DFT results

With N12, we obtain for CdCN2 (cadmium cyanamide) (R-3m) (shear strain of +3% between the [0001] and [11-20] directions) an E_strained − E_unstrained of 0.658 meV/atom and a shearing stress (τ) of 0.489 GPa.

With PET-OMAD-S (machine-learned potential), we obtain for Hf2V3Pt (R-3m) (-1.5% uniaxial strain parallel to [0001]) (remark: without LO-TO splitting) a highest optical phonon frequency at Γ of 329 1/cm.